First-principles data

[GGA-PBE] titanium cobalt silicide (TiCoSi) (space group Pnma), (010) surface, 3.7 Å thin film: E_vac − EF = 4.39 eV
[GGA-PBEsol] ordered In0.4Ga0.6As (space group C2), (100) surface, 13.8 Å thin film: specific surface energy = 0.83 J/m^2
[optB88-vdW] Ga3As2Sb (space group Imm2), (100) surface, 8.2 Å thin film: conduction band minimum below the vacuum level = 3.95 eV
[PET-OMat-S (machine-learned potential)] Mo2WSeS5, two-dimensional crystal (remark: doubtful: the cell and its end members may not have kept one structure): mixing energy relative to isostructural Mo3SeS5 and W3SeS5 sheets = 0.202 meV atom⁻¹
[GGA-PBE] copper indium selenide (space group R3m), (11-20) surface, 6.2 Å thin film: specific surface energy = 0.28 J/m^2
[GGA-PBEsol] Pt5Rh3 (space group I4/mmm), under -0.5% of biaxial strain in the (001) plane: D(E) averaged from about 0.4 eV below to about 0.4 eV above EF = 1.564 states/eV per atom
[r²SCAN] BiScSTe2, scandium-site zinc in a sheet, x_Zn = 25%: thickness between the outermost atoms = 6.947 Å, average nearest-neighbor distance at the 6-coordinate dopant site = 3.231 Å, relative change in area per atom = 0.000 %
[rSCAN] Cs2CdSeSO6 (space group R3m) (remark: doubtful: it includes the strain energy of another functional's geometry): ΔHf = -1.50 eV/atom
[GGA-PBE] Mg2SnGeO6 (space group R3), neutral magnesium vacancy (site 1 of 2), 40 atoms per supercell: total magnetization of the cell = 2 μ_B, maximum site-projected spin moment = 0.312 μ_B
[GGA-PBEsol] scandium gallium aluminum nitride (Sc3Ga2Al3N8) (space group Pm): V/N = 11.9 Å³/atom
[GGA-PBE] Co-Al compound CoAl3 (space group P4/mmm): V/N = 14.2 Å³/atom
[GGA-PBEsol] β-gallium mononitride, gallium-site germanium, on 1 of 16 sublattice sites: a-axis lattice constant = 4.513 Å, average nearest-neighbor distance at the 4-coordinate dopant site = 1.900 Å, atomic volume change ΔΩ/Ω0 = 1.004 %
[r²SCAN] ordered Sn0.5Si0.5O2 (space group I41md): ΔHf = -2.27 eV/atom
[PET-MAD-S 1.6+D3(BJ) (machine-learned potential)] Sn2GeS3Se3 (space group P31m): ΔHf = -0.40 eV/atom
[PET-OMAD-S (machine-learned potential)] ordered Hg0.5Zn0.5S (space group P3m1), neutral mercury-on-zinc antisite defect, relative to the pure elements, supercell of 36 atoms: ΔEf = 1.17 eV
[r²SCAN] ordered PbS0.5Se0.5 (space group Pmn21), (100) surface, 8.6 Å thin film (remark: doubtful: it includes the strain energy of another functional's geometry): specific surface energy = 0.26 J/m^2
[GGA-PBE] HfZrTi2N4 (space group I4/mmm), Pb substituting for Hf, 1 in 4: D(E) averaged from about 0.4 eV below to about 0.4 eV above EF = 0.395 states/eV per atom
[r²SCAN] theta-aluminium oxide, neutral oxygen vacancy (site 3 of 3), 30 atoms per supercell: average outward relaxation of the first-neighbor shell around the defect = -0.054 Å, largest displacement magnitude among host-lattice atoms = 0.203 Å
[PET-OMat-S (machine-learned potential)] cobalt palladium silicide (Co3PdSi4) (space group R3), cobalt-site aluminum, on 1 of 12 sublattice sites: substitution energy E_sub = 2.59 eV
[PW91] Hg2PBr (space group R3m), (11-20) surface, 8.7 Å thin film: conduction band minimum below the vacuum level = 4.14 eV
[DFT-LDA] In-Bi compound In2Bi (space group P63/mmc), neutral bismuth-on-indium antisite defect (14-fold site), 36-atom supercell, In-rich conditions: ΔEf = 0.06 eV
[r²SCAN] chromic chloride, two-dimensional crystal: conduction band minimum below the vacuum level = 4.88 eV
[r²SCAN] indium aluminum gallium oxide (In2AlGaO6) (space group R3) (remark: doubtful: it includes the strain energy of another functional's geometry): alloy formation enthalpy from the R3c parent compounds InAlO3 and InGaO3 = 3.346 meV atom⁻¹
[revTPSS] cassiterite (tin(IV) oxide), (001) surface, 8.0 Å thin film: IP = 6.33 eV; vs lab value: SnO2 (P42/mnm): ionisation energy = 7.9 eV